Calculations on KGe3As3 (space group Pnma) (temperature: 300) with DFT (PBEsol) yield a lattice thermal conductivity along c at 300 K by the Boltzmann equation in PBEsol of 0.32 W/(m K).
Calculations on ZnCu2SiTe4 (space group I-4) (temperature: 300, grain: 50) with DFT (PBEsol) yield a lattice thermal conductivity along c at 300 K by the Boltzmann equation in PBEsol of 8.08 W/(m K).
With DFT (PBEsol), we obtain for cubic BP (temperature: 300) a lattice thermal conductivity along c at 300 K by the Boltzmann equation in PBEsol of 502.27 W/(m K). In experiments on it, the thermal conductivity is 540 W/(m K).
With DFT (PBEsol), we obtain for ordered CuIn0.5Ga0.5Te2 (space group I-4) (temperature: 300) a lattice thermal conductivity along c at 300 K by the Boltzmann equation in PBEsol of 8.15 W/(m K).
Calculations on stannite-type InZn2CuSe4 (temperature: 300) with DFT (PBEsol) yield a lattice thermal conductivity along c at 300 K by the Boltzmann equation in PBEsol of 9.13 W/(m K).
With DFT (PBEsol), we obtain for 9R perovskite BaSiO3 (temperature: 300) a lattice thermal conductivity along c at 300 K by the Boltzmann equation in PBEsol of 8.26 W/(m K).
Calculations on wurtsalt ZrZnN2 (temperature: 300) with DFT (PBEsol) yield a lattice thermal conductivity along c at 300 K by the Boltzmann equation in PBEsol of 6.72 W/(m K).
Calculations on KAlTe2 (potassium aluminum telluride) (space group I4/mcm) (temperature: 300, grain: 20) with DFT (PBEsol) yield a lattice thermal conductivity along c at 300 K by the Boltzmann equation in PBEsol of 3.63 W/(m K).